DFT results

| Compound | Symmetry | Functional | Remark | Bulk modulus divided by modulus of rigidity | Longitudinal sound velocity [km s⁻¹] | Transverse speed of sound [km s⁻¹] | Debye velocity [km s⁻¹] | Debye temperature TD [K] | Minimum lattice thermal conductivity κ_min [W/mK] |
|---|---|---|---|---|---|---|---|---|---|
| BaAlSn | P6_3/mmc | DFT-r2SCAN | metallic, and in good metals electrons carry most of the heat | 1.34 | 4.08 | 2.50 | 2.76 | 257 | 0.49 |